beta-gallium(III) oxide [C2/m], substitutional Zn impurity at the Ga site, charge +1, spin 1, on the Ga site with 4 O at a mean 1.84 Å, about Cs symmetry, nucleus: Ga with 4 O at 1.81 to 1.91 Å, 1.91 Å from the atom with the most spin, mean of 2 alike by DD-PBE0 on HSE06 geometries (remark: the isotropic part lacks core polarization) => isotropic ⁶⁹Ga hyperfine coupling a -31.9 MHz, axial ⁶⁹Ga hyperfine coupling b (A∥ = a + 2b) 0.43 MHz